Computed values

| Crystal | Space group | Theory | Modulus of rigidity (G) [GPa] | Modulus of elasticity in tension [GPa] |
|---|---|---|---|---|
| Ti2V2C3 | C2/m | r²SCAN | 157 | 378 |
| Pd4B | C2/c | r²SCAN | 38 | 106 |
| BaCu6As2 | P4/mmm | r²SCAN | 28 | 75 |
| K2Ga4O7 | P-31m | r2SCAN+rVV10 | 75 | 192 |